AuCu4Zn4 (#139)
functional: optB88-vdW
density of states within about 0.4 eV of the Fermi energy: 0.269 states/eV per atom

La2AgCu (P4/mmm)
functional: DFT (r2SCAN)
formation energy: -0.19 eV/atom

Ag5Cu3 (#115), neutral silver-site vacancy (site 3 of 4), calculated in a cell of 32 atoms
functional: DFT (r2SCAN)
density of states within about 0.4 eV of the Fermi energy: 0.278 states/eV per atom

Na3Ba3AsSb2 (#189)
functional: PET-OMat-S (machine-learned potential)
bulk modulus: 27 GPa